DFT results

molybdenite (MoS2) (#194), Rh_Mo by DD-RSH-CAM => distance from the Rh atom to its nearest neighbour, S (charge -2) 2.28 Å, displacement of the Rh atom from the lattice site (charge -2) 0.59 Å